Simulation summary

With r2SCAN+D3(BJ), we obtain for a sheet of Janus SnSSe (space group P3m1) (3 layers) a hole mass (harmonic mean over directions) of 0.429 m_e. With DFT-PBEsol, we obtain for Zn2GeSiN4 (space group Pc) a theoretical widest gap near the Fermi level of 2.679 eV and a theoretical gap between filled and empty levels of 2.679 eV. Calculations on BaSr2CdFe2O6 (space group Cm) with DFT-PBE yield an energy of formation of -1.86 eV per atom. With GFN1-xTB (tight binding), we obtain for InAlP2 (space group P3m1) a volume of 23.8 Å³ per atom. Calculations on the (11-20) surface of AuCuSn2 (space group P-3m1) (slab thickness = 4.2 Å) with DFT-PBEsol yield a density of states within about 0.2 eV of the Fermi level of 0.596 states/eV per atom. With DFT-PBE, we obtain for HgGeNAs (space group P3m1) a volume of 20.7 Å³ per atom. Calculations on the (100) surface of CaBe2Ge2 (space group P4/nmm) (slab thickness = 7.9 Å) with DFT (LDA) yield a work function of 4.14 eV. With DFT-PBEsol, we obtain for the (0001) surface of Cu2Al3 (space group P-3m1) (15.0 Å film) a mean distance to the nearest neighbour of 2.470 Å, a distance between the film's outermost nuclei of 13.54 Å and a shortest distance between two atoms of 2.421 Å.